Within r2SCAN on r2SCAN+rVV10 geometries, the reaction Si-CH3 + H2 → Si-H + CH4 of one molecule with one Si-CH3 bond in hydrogenated a-SiC containing 42 atom % H (Si40C44H60 supercell) (at one typical 1.88 Å bond of the attacked SiC4 unit, leaving-group C attached to 3 H and 1 Si, its other bonds at 106°, 108° and 120° to this one) (remark: the same calculation in r2SCAN+rVV10 missed its lab check on reaction energies; the glass is a bond-switching model) is found to have a net reaction energy (zero at infinitely separated molecule and glass, byproduct evolved as free gas, exothermic negative) of -0.46 eV.

The reaction OH(surface) + HCl(g) → Cl(surface) + H2O(g) on Si0.5Ge0.5(100), with OH on each dimer's Si and H on its Ge, on alternate sides of the row, after replacing 1.6 OH per nm² by Cl (in-plane supercell area: 1.23 nm2) was studied in rev-vdW-DF2//r2SCAN+rVV10 (remark: r2SCAN+rVV10 missed its lab check on metals; one random arrangement of the alloy), where its integral reaction energy at this coverage, averaged from zero coverage equals -0.25 eV and its average ΔE of reaction over the coverage range from 0.8 per nm² to the present coverage equals -0.20 eV.

Sb on N's site in wurtzite GaN [P63mc] (net spin 1 μB at charge +3 and 2 μB at charge +2) was studied in r2SCAN (remark: the spin is unsure; a lower electronic state was found; one charge would lose its carrier to a band; such energies were too low in their lab check), where its Eem for electron capture at q = +3 (vertical, if radiative) equals 1.01 eV and its vertical photoionisation energy for hole release from charge state +3 equals 1.35 eV.

The band of the O-H stretch of OH bonded to Si (one mode per cell) at the reacting site before the step O-H* + O-MoCl4* → (O)2MoCl3* + HCl (earlier: MoCl5 binds at O-H and loses Cl as HCl) on amorphous SiO2 surface carrying 4.1 × 10¹⁴ OH/cm² (slab model with a cell area of 1.5 nm²) was studied in rev-vdW-DF2 (remark: not checked against measurements; one small patch, and a learned potential made the glass), where its infrared intensity I⊥ (per cell, field perpendicular to the surface plane) equals 55 km/mol.

the gas-phase reaction Sn(acnac)2 → Sn(acnac) + acnac (acnac: 4-methylamino-3-penten-2-onato) was studied in ωB97M-V//PBE0-D3(BJ) (remark: not checked against measurements), where its bond dissociation enthalpy at 298 K equals 327.2 kJ/mol, its Gibbs free energy change of the reaction at 298 K and 1 bar equals 256 kJ/mol, its Gibbs free energy change of the reaction at 500 K and 1 bar equals 208 kJ/mol and its Gibbs free energy change of the reaction at 700 K and 1 bar equals 162 kJ/mol.

An H atom (neighbours In at 1.76 Å (which has 4 O), Zn at 1.93 Å (3 O); nearest O at 2.41 and 2.43 Å) at an O vacancy holding one H (charge -1; as H on metal; the missing O was bonded to 2 In, 1 Ga and 1 Zn; nearest metals In at 2.0 Å, Zn at 2.0 Å, Ga at 2.5 Å, In at 2.6 Å and Zn at 3.1 Å) in amorphous multicomponent oxide with In, Ga and Zn cations in a mole ratio of 1:3:6 was studied in HSE06 on r2SCAN geometries (remark: such values missed their lab check, which had only other elements; a learned potential made the glass; the structure isn't a minimum in HSE06; metals trap two of the electrons, and in HSE06 such forms are almost never as stable as charge +1; includes a lasting rearrangement of the glass), where its ²H quadrupole coupling C_Q (eQV_zz/h) equals 0.063 MHz and its asymmetry parameter of the nuclear quadrupole interaction equals 0.10.

Within ωB97X-D3(BJ), gas-phase silyl group transfer between TaF5 and SiH2Cl2 producing Ta(SiHCl2)F4 and HF is found to have an entropy change of the reaction at 298 K and 1 bar of 2.2 J/(mol K) and a vibrational zero-point term in ΔrH of -1.9 kJ/mol.

Within CCSD(T)//ωB97X-D3(BJ), the gas-phase DEA pathway of Te(OH)2 with Te(OH)⁻ as the ionic fragment and OH as the neutral fragment (remark: not checked against measurements) is found to have a 0 K thermochemical limit for the reaction of 1.09 eV.

Within r2SCAN, Ru (ruthenium metal) [P63/mmc] (under uniaxial tension along [0001], all other stress components relaxed) (remark: past the first instability in r2SCAN) is found to have a lateral strain ε_lat parallel to [2-1-10] at 7.5% axial extension of -1.4 %, a lateral strain ε_lat parallel to [2-1-10] at 10% axial extension of -1.7 %, a lateral strain ε_lat parallel to [2-1-10] at 12.5% axial extension of -2.0 %, a lateral strain ε_lat parallel to [2-1-10] at 15% axial extension of -2.4 %, a lateral strain ε_lat parallel to [2-1-10] at 17.5% axial extension of -2.8 % and a lateral strain ε_lat parallel to [2-1-10] at 20% axial extension of -3.2 %.

N_{P} in zinc-blende aluminium phosphide [F-43m] (chemical potentials referenced to the elemental phases) was studied in r2SCAN with HSE06 band edges (remark: not checked against measurements), where its energy of defect formation with the Fermi level at the gap centre equals 0.02 eV and its favored charge state for the Fermi level at the gap center equals 0.00 e.

An O atom (bonded to Ru; one of 4 alike) of gaseous ruthenium tetroxide (RuO4) (isolated molecule) was studied in HSE06 ΔSCF on r2SCAN+rVV10 geometries (remark: its lab check passed, but lacked some of these elements), where its oxygen 1s ionisation energy referred to the vacuum level and calibrated against one measured line equals 539.38 eV and its XPS chemical shift of O 1s vs. O bonded to 2 H in H2O(g) equals -0.52 eV.

Within HSE06 at r2SCAN's lattice, F_{C} in 4H-carborundum (4H polytype, charge +3, Cs symmetry, atom: the defect's F, with 4 Si as neighbours) is found to have an Einstein frequency along the stiffest axis (all other atoms fixed) of 252 1/cm.

V_{O} in wurtzite zinc(II) oxide [P63mc] (net spin moment: 1 μB for charge +1, 0 μB for charge 0) was studied in HSE06 + one-dimensional multiphonon theory (remark: one charge is never the lowest (negative U); from an extrapolated curve; near or past the s-wave limit, so it only shows fast capture; such values missed their lab check badly, and real capture can be far faster), where its σn(T = 300 K) for direct multiphonon capture of an electron at a defect of charge +1 equals 3.9e-12 cm², its σn(T = 150 K) for direct multiphonon capture of an electron at a defect of charge +1 equals 9.2e-12 cm², its σn(T = 450 K) for direct multiphonon capture of an electron at a defect of charge +1 equals 2.3e-12 cm², its direct multiphonon electron capture coefficient at 300 K for the defect in charge state +1 equals 9.2e-05 cm³/s and its activation energy of the electron capture cross-section near 300 K, charge state +1 equals -0.03 eV.

The Mn_Al + N_i defect complex in Al (aluminium) [Fm-3m] (108-site cell, 1.93 Å separation, no common host neighbours, N with 3 Al neighbours) was studied in r2SCAN, where its d_min(N-Al) equals 1.84 Å.

Within transition-state theory on optB88-vdW//r2SCAN+rVV10, the reaction N-[C3H7Cl2Si]* + HfCp(NMe2)3 → N-Hf(C5H5)(NMe2)2* + [C3H7Cl2Si]NMe2 (HfCp(NMe2)3 = (cyclopentadienyl)tris(dimethylamido)hafnium) at a full inhibitor layer of trichloro(propyl)silane (bound by Si(nPr)Cl3 + H* → SiC3H7Cl2* + HCl; 2.6 per nm²), less one molecule per cell, on a-Si3N4 surface bearing 4.3 NH2 groups and 4.3 NH groups per nm² (at a gas pressure of 10 Pa, in a 1.16 nm² simulation cell) (remark: not checked against measurements; from a constrained structure, not a true saddle; its edge-sharing tetrahedra may be unusually reactive; one patch of a glass that a learned potential made; the slab has a lower form; with estimated vibrations) is found to have a log10 of the surface reaction rate constant relative to the adsorbed state, k in s⁻¹, T = 250 °C of -28.7.

Within DD-PBE0 + transition-state theory with r2SCAN prefactors, H interstitial in amorphous Ga2O3 (N = 180 atoms, sample 1) (remark: a learned potential made the glass; the activation energy is too high, to judge by measurements) is found to have a log₁₀(D / cm² s⁻¹) at 100 °C for EF = E_CBM, including trapping at q = -1 of -31.3, a log₁₀(D / cm² s⁻¹) at 200 °C for EF = E_CBM, including trapping at q = -1 of -24.8, a log₁₀(D / cm² s⁻¹) at 300 °C for EF = E_CBM, including trapping at q = -1 of -20.5 and a log₁₀(D / cm² s⁻¹) at 400 °C for EF = E_CBM, including trapping at q = -1 of -17.5.

Within HSE06 on r2SCAN geometries, an O atom (bonded to 1 Ga and 2 Zn; 2.95 Å from the defect) at an O vacancy holding two H (charge 0; as two H on metals; the missing O was bonded to 1 In and 3 Zn; nearest metals Zn at 1.9 Å, In at 2.0 Å, Zn at 2.1 Å, Zn at 2.9 Å and Zn at 3.1 Å) in a-InGaZnO4 at a low density of 4.75 g/cm³ (remark: such values missed their lab check; a learned potential made the glass) is found to have an electric quadrupole coupling constant C_Q of the O-17 nucleus of 4.28 MHz.

the gas-phase reaction Zn(iPr-amd)(C2H5) → Zn(CH3CH(CH3)NC(CH3)NH)(C2H5) + CH3CHCH2 (iPr-amd: N,N'-diisopropylacetamidinate) was studied in ωB97M(2)//PBE0-D3(BJ) (remark: not checked against measurements), where its molar enthalpy of reaction at 298 K equals 79.4 kJ/mol.

Within PBEsol on HSE06 geometries, a C_{Si}-V_{Si} pair in diamond cubic elemental silicon [Fd-3m] (charge -1, spin 1/2, about Cs symmetry, nucleus: Si with 4 Si at 2.36 Å, 5.91 Å from the atom with the most spin, mean of 2 alike) (remark: the isotropic part lacks core polarization) is found to have a ²⁹Si Fermi contact term of -11.5 MHz and an A_dip(²⁹Si) (A∥ = A_iso + 2A_dip) of -1.87 MHz.

Within r2SCAN, monoclinic (P21/c) HfO2 with Ti on 3.12% of the cation sites (stress-free, one quasi-random Hf31TiO64 cell) (remark: not checked against measurements) is found to have an energy relative to the polar orthorhombic Pca2_1 phase of -63.4 meV per formula unit.

Within r2SCAN+rVV10, lanthanum-doped tetragonal HfO2 (space group P42/nmc) with La on 12.5% of its cation sites and compensating vacancies on 3.12% of its O sites (polar-phase (001) in-plane lattice, ε∥ = -2%, this phase in its lowest-energy epitaxial orientation, single quasirandom Hf28La4O62 supercell) (remark: the tetragonal cell is distorted, and is tetragonal only on average) is found to have an average volume per cation of 33.84 Å^3 and an average in-plane normal stress, (σ1 + σ2)/2, tension positive of -4.7 GPa.

HCHO on the Al/Sc-terminated (111) surface of Al3Sc was studied in r2SCAN+rVV10//rev-vdW-DF2 (remark: the same calculation in rev-vdW-DF2 missed its lab check), where its adsorption energy, with more negative values meaning stronger binding equals -2.41 eV and its formation energy taking CH4(g), H2O(g) and H2(g) as reference states equals 0.20 eV.

Within r2SCAN with half a core hole, an O atom (neighbours Zn at 1.96 Å (which has 4 O), Zn at 1.99 Å (4 O), In at 2.15 Å (6 O), In at 2.16 Å (6 O)) in amorphous multicomponent oxide with In, Ga and Zn cations in a mole ratio of 2:1:1 (defect-free melt-quenched model 4, after rearrangement to a lower-energy configuration, 1 eV broadening, energies calibrated against the measured peak of ZnO) (remark: such values missed their lab check; a learned potential made the glass) is found to have a rising-edge energy at 0.25 Mb in the O K-edge absorption spectrum of 531.91 eV, a center of gravity of the O K-edge absorption from 528 to 548 eV of 538.75 eV, a position of the 1st of 5 absorption peaks at the O K edge of 533.7 eV, an E_peak (O K-edge XAS, 2nd of 5 peaks) of 536.0 eV, an O K-edge XAS peak energy E_peak (3rd of 5) of 537.9 eV and an O K-edge XANES peak energy (peak 4 of 5) of 540.1 eV.

Co-Si divacancy in CoSi [P213] was studied in PBEsol + transition-state theory with r2SCAN vibrations (remark: the same calculation in r2SCAN missed its lab check on diffusion in compounds; a lower path may exist), where its log10 of the defect diffusion coefficient in cm²/s at 300 °C equals -15.3.

Within one-shot HSE06 on r2SCAN+rVV10 orbitals and geometries, a free-standing (101) film of 8 cation layers cut from polar orthorhombic (Pca21) HfO2 (polar axis c, 1×2 cell, with 3 × (F⁻ added on the positive face and O replaced by F on the negative face) per 73 Å² cell) (remark: not checked against measurements; the k-mesh can miss a band edge) is found to have an Eea relative to the bulk conduction-band edge (positively polarised face) of 3.00 eV and an Eea relative to the bulk conduction-band edge (negatively polarised face) of 1.76 eV.

Within PBEsol (partly with r2SCAN force constants) + T-matrix, Ge_{Al} in alpha-aluminium oxide [R-3c] (defect charge -3, Ge relaxes away from the ideal site) (remark: not checked against measurements; the defect's scattering is probably a little low; a weak resonance can come from the cell's size) is found to have a resonant frequency of phonon–defect scattering of 2.7 THz.

Within PBE0-D3(BJ)//ωB97X-D3(BJ), the gas-phase dissociative ionization e⁻ + SnMe2Br2 → SnMe2Br⁺ + Br + 2 e⁻ (remark: not checked against measurements) is found to have a 0 K thermochemical limit for the reaction of 10.35 eV.

Within r2SCAN on HSE06 geometries, a vacancy of As next to a vacancy of Ga in zinc-blende GaAs [F-43m] (charge -1, spin 1/2, about Cs symmetry) (remark: this charge is never the stable one) is found to have a total arsenic spin population of 0.28 electrons and a total gallium spin population of 0.72 electrons.

Within LAK on r2SCAN geometries, an O atom (neighbours Zn at 1.86 Å (which has 3 O), Zn at 2.03 Å (5 O), In at 2.18 Å (6 O), In at 2.22 Å (6 O); 3.01 Å from the defect) at an O vacancy holding one H (charge +1; as H on metal; the missing O was bonded to 1 Ga and 2 Zn; nearest metals Ga at 1.9 Å, Zn at 2.0 Å, Zn at 2.3 Å, In at 3.0 Å and Ga at 3.4 Å) in amorphous multicomponent oxide with In, Ga and Zn cations in a mole ratio of 5:1:3 (remark: such values missed their lab check; a learned potential made the glass; the sign means little, as η is near 1) is found to have an electric quadrupole coupling constant C_Q of the O-17 nucleus of -2.75 MHz and an asymmetry parameter of the nuclear quadrupole interaction of 0.94.

HfO2, tetragonal, S.G. P42/nmc, cation sites 3.12% Al and 3.12% Ta (zero external stress, random alloy modelled by one Hf30AlTaO64 SQS) was studied in r2SCAN+rVV10 (remark: not checked against measurements; the tetragonal cell is distorted, and is tetragonal only on average), where its shortest edge length of the pseudo-cubic unit cell equals 5.040 Å, its pseudocubic lattice parameter bpc, with apc ≤ bpc ≤ cpc equals 5.053 Å and its longest pseudocubic lattice constant equals 5.201 Å.

Within ωB97M-V/SMD//B3LYP-D4 with 12 explicit outer waters and a learned potential's vibrations, the aqueous conversion of [Bi(C2H8N2)(H2O)5]³⁺ (capped trigonal prismatic, singlet, ligand bound by 2 amine N) to [Bi(C2H8N2)(H2O)6]³⁺ (dodecahedral, singlet, ligand bound by 2 amine N) (balanced by liquid water; ligand, in any protonation state: ethylenediamine) (remark: not checked against measurements; unsure by about 10 kJ/mol) is found to have a standard Gibbs free energy change at 25 °C of 1.0 kJ/mol.

C diffusion along the coincidence interface of Rh(111) with β-Si3N4(0001) (25:3 supercell match, relative rotation 30°, with the strain (2% and 2%) applied to Si3N4) was studied in r2SCAN (remark: this method missed its lab check; an idealized interface), where its segregation energy referenced to the solute's lowest-energy site in bulk Rh (negative values favor segregation) equals -0.89 eV.